r²SCAN predicts that Ir$_3$Si [No. 63] has a bulk modulus of 305 GPa.
r²SCAN predicts that Ge$_{15}$TcTe$_8$Se$_8$ [No. 1] has a bulk modulus of 31 GPa.
r2SCAN+rVV10 predicts that DyScSb [P4/nmm] has a bulk modulus of 77 GPa.
r²SCAN predicts that Ni$_9$CuO$_{10}$ [No. 2] has a bulk modulus of 213 GPa.
r²SCAN gives Al$_5$Pt$_3$Y$_2$ [No. 72] a bulk modulus of 123 GPa.
r2SCAN+rVV10 predicts that GaY$_3$C$_3$ [No. 51] has a bulk modulus of 91 GPa.
r²SCAN predicts that ScTi4N6 [Cmcm] has a bulk modulus of 245 GPa.
r²SCAN gives Be7TlSn8As16 [I-4] a bulk modulus of 62 GPa.
r²SCAN gives Rh$_3$Li$_2$B$_2$ [No. 55] a bulk modulus of 172 GPa.
r²SCAN predicts that FeCu [P4/mmm] has a bulk modulus of 163 GPa.
r2SCAN+rVV10 predicts that PbLa$_2$Te [No. 166] has a bulk modulus of 51 GPa.
r²SCAN gives wurtzite-derived Mg2SbN3 [Cmc21] a bulk modulus of 125 GPa.